DFT results

formula; system; theory; remark; P.E. w.r.t. the resting slab and a non-interacting projectile [eV]
(100)-oriented Si slab with a 2×1 reconstruction and every dimer atom singly terminated by Cl; one impact of a neutral 25 eV Ne atom, normal incidence, aimed 0.1 Å from the highest Si atom, on a line passing 0.75 Å from an Cl 1.9 Å above the top and 0.10 Å from an Si at the top, slab at 0 K, at the moment of greatest force on the projectile; PBEsol on r2SCAN geometries; "not checked against measurements; one trajectory, not a mean"; 11.61
(100)-oriented Ge slab with a 2×1 reconstruction and every dimer atom singly terminated by Cl; one impact of a neutral 25 eV Ar atom, normal incidence, aimed 0.1 Å from the highest Ge atom, on a line passing 0.70 Å from an Cl 2.0 Å above the top and 0.10 Å from an Ge at the top, slab at 0 K, at the moment of greatest force on the projectile; r²SCAN; "not checked against measurements; one trajectory, not a mean"; 11.62
reconstructed clean β-Si₃N₄(0001); one impact of a neutral 50 eV Ar atom, at normal incidence, lateral offsets 0.67 Å from N (0.5 Å down from the top) and 1.64 Å from Si (0.9 Å down from the top), surface at 0 K, at F_max on the projectile; PBEsol on r2SCAN geometries; "not checked against measurements; one trajectory, not a mean"; 9.05
fluorinated monoclinic HfO2(-111), with 18.3 F per nm²; one impact of a neutral 75 eV Ar atom, incident along the normal, aimed at a point 0.1 Å from the middle of the widest gap between the top atoms, on a line that passes 1.73 Å from F 1.0 Å above the top and 1.85 Å from F 0.3 Å above the top, slab at 0 K, at the moment of the greatest force on the projectile; r²SCAN; "not checked against measurements; one trajectory, not a mean"; 54.44